{"formula": "elementary step Co(CH2CHCH2)(CO)3* + * → Co(CO)3* + CH2CHCH2* on Si-terminated CoSi2(111)", "xc": "RPBE//rev-vdW-DF2", "remark": "this method puts whole depositions too far uphill; an adsorbed state has a lower form, perhaps behind a barrier", "reaction energy (each species adsorbed separately) [eV]": -1.09}